First-principles data

RPBE on r2SCAN+rVV10 geometries run on shorted MIM capacitor with a wurtzite Al₀.₆₇Sc₀.₃₃N(0001) dielectric and Mo(110) electrodes, 8 cation planes thick, ordered alloy with zigzag chains of the rarer cation, bcc Mo strained to fit the film, abrupt single-domain model, with Hf in place of all the outermost cations at its top interface (remark: not checked against measurements) finished: difference in average electron barrier height of the two interfaces (polarization up minus down) = -0.25 eV, net energy change on reversing the polarization from down to up = -1.19 J m⁻²
r2SCAN+rVV10 run on a shorted capacitor of polar (Pca21) Hf0.5Zr0.5O2 (001) between Ti-ended TiN(111) electrodes, 8 cation planes thick, ordered alloy, rock-salt TiN strained to fit the film, abrupt single-domain model, polarization counted from cubic fluorite, with 1/2 H added for each outermost cation at its top interface (remark: not checked against measurements) finished: difference in average electron barrier height of the two interfaces (polarization up minus down) = 0.54 eV, net energy change on reversing the polarization from down to up = -0.02 J m⁻², top-contact voltage for zero energy difference between opposite polarizations, to linear order = 0.02 V